DFT results

triclinic ZnCdSi2Sb3P [P1] / HSE / ΔH_mix relative to CdZnSi2P4 (I-4) and CdZnSi2Sb4 (I-4): 28.37 meV per atom